First-principles data

We ran SCAN on Pb3Si3CGe5 (P3m1, trigonal) (remark: doubtful: it includes the strain energy of another functional's geometry) and found that its formation energy is 0.42 eV per atom.